Computed values

amorphous InGaZnO4 generated with a cooling rate of 270 K/ps, O atom (bonded to 2 In, 1 Ga and 1 Zn at 1.84 to 2.35 Å), defect-free, quenched sample 4 by r2SCAN (remark: such values missed their lab check; a learned potential made the glass) -> quadrupole coupling C_Q of ¹⁷O -1.79 MHz, field-gradient asymmetry η 0.17